Computed values

| compound | case | method | remark | result |
|---|---|---|---|---|
| polar orthorhombic (Pca21) HfO2 with Sc on 12.5% of the cation sites and F on 6.25% of the anion sites | stress-free, one quasi-random Hf28Sc4O60F4 cell | r²SCAN+rVV10 | - | cell volume normalized per cation site 33.15 Å3; d_polar, anion average, referenced to fluorite sites 0.283 Å |
| gas-phase reaction Al(CH3CH(CH2)CH3)2(CH3) → Al(CH3CH(CH2)CH3)(CH3CHCH2)(CH3) + CH3 | - | r²SCAN+rVV10//PBE0-D3(BJ) | not checked against measurements | enthalpy change for the reaction at 298 K 280.3 kJ/mol |
| pair of neutral Ca and Ag atoms in vacuum | lowest-energy electronic solution found, vs. two non-interacting atoms | scalar-relativistic PBE0 | not checked against measurements | V(r = 2 Å) 1.507 eV; V(r = 2.2 Å) 0.046 eV; V(r = 2.4 Å) -0.699 eV |
| low-density a-InGaZnO4 model with ρ = 5.53 g·cm⁻³ | O atom (of a hydroxyl; neighbours In at 2.20 Å (which has 4 O), In at 2.38 Å (6 O), In at 2.50 Å (5 O); H at 0.982 Å; 0.98 Å from the defect) at interstitial H (charge -1; as a hydroxyl; nearest metals Ga at 2.4 Å, In at 2.6 Å, In at 2.8 Å, Ga at 2.8 Å and In at 2.8 Å) | r2SCAN | such values missed their lab check; a learned potential made the glass; the structure isn't a minimum in HSE06; metals trap two of the electrons, and in HSE06 such forms are almost never as stable as charge +1; includes a lasting rearrangement of the glass | ¹⁷O C_Q -5.00 MHz; quadrupole asymmetry parameter η 0.67 |